Calculated properties

RPBE run on N diffusion along the Σ5 (310)[001] symmetric tilt grain boundary in fcc Rh (remark: the same calculation in r2SCAN missed its lab check) finished: energy of the interstitial N above the most stable state of N there = 0.00 eV